Computed values

formula & symmetry & case & functional & remark & result \\
\hline
rhombohedral Ni$_3$Cu$_3$Sn$_2$ & R-3m & at 7.5 GPa & PBE & - & electronic DOS in a window of about ±0.2 eV centered on the Fermi energy 0.411 states/eV per atom \\
rhombohedral IrCu & R-3m & on the lattice of CoCu & LAK & - & electronic DOS in a window of about ±0.2 eV centered on the Fermi energy 0.944 states/eV per atom; Fermi-surface average of v$_F$ 3.914 10⁵ m/s \\
hexagonal LaPd$_2$Ga$_3$ & P6/mmm & -1.2% biaxial strain in the (10-10) plane & LAK & - & electronic DOS in a window of about ±0.2 eV centered on the Fermi energy 0.379 states/eV per atom \\
orthorhombic ordered Sn$_{0.5}$Ge$_{0.5}$S$_2$ & Cmmm & - & PBEsol & - & electronic DOS in a window of about ±0.2 eV centered on the Fermi energy 0.146 states/eV per atom \\
cubic HfZn$_3$ & Pm-3m & - & RPBE & - & electronic DOS in a window of about ±0.2 eV centered on the Fermi energy 0.643 states/eV per atom; Fermi-surface average of v$_F$ 4.658 10⁵ m/s; Hill-averaged shear modulus G$_H$ 39.66 GPa; Young's modulus E in the Hill approximation 104.2 GPa; single-crystal elastic constant C11 116.1 GPa; single-crystal elastic constant C12 81.51 GPa \\
hexagonal NbMoPt$_6$ & P-6m2 & -2% uniaxial strain along [0001] & rev-vdW-DF2 & - & electronic DOS in a window of about ±0.2 eV centered on the Fermi energy 0.670 states/eV per atom; strain energy 6.913 meV per atom; tension-positive uniaxial stress -7.160 GPa \\
orthorhombic Hf$_2$TiVN$_4$ & Cmmm & - & RPBE & - & electronic DOS in a window of about ±0.2 eV centered on the Fermi energy 0.397 states/eV per atom; spin polarisation in the vicinity of the Fermi level -6.27 %; largest local spin magnetic moment μ$_{spin}$ 1.383 μB \\
BaPd2P2 & P4/mmm & - & AM05 & - & electronic DOS in a window of about ±0.2 eV centered on the Fermi energy 0.290 states/eV per atom \\
monoclinic TaVS$_5$ & Pm & at 9 GPa & r2SCAN & - & electronic DOS in a window of about ±0.2 eV centered on the Fermi energy 0.464 states/eV per atom \\
cubic NiV$_2$ & Fm-3m & - & WC & - & electronic DOS in a window of about ±0.2 eV centered on the Fermi energy 1.825 states/eV per atom; Fermi-surface average of v$_F$ 2.450 10⁵ m/s \\
hexagonal Li$_2$CuNbO$_4$ & P-6m2 & - & PBEsol & - & electronic DOS in a window of about ±0.2 eV centered on the Fermi energy 0.269 states/eV per atom \\
VSSe & - & atomically thin sheet & RPBE & doubtful & electronic DOS in a window of about ±0.2 eV centered on the Fermi energy 0.443 states/eV per atom; largest local spin magnetic moment μ$_{spin}$ 0.782 μB \\